Simulation summary

HfS2 in space group P-3m1 doped to 6.2×10²⁰ cm⁻³ with Nb on the Hf sublattice (4.17% of sites), bulk layered crystal, periodic array of neutral dopants, at the undoped r2SCAN+rVV10 lattice, site symmetry 2/m, no spin-orbit coupling
functional: r2SCAN on r2SCAN+rVV10 geometries
remark: not checked against measurements; another form is close in energy, and other methods may prefer it
percentage contribution of niobium to the conduction band minimum (CBM): 24 %
spin splitting at the bottom of the conduction band (E_minority − E_majority): 0.065 eV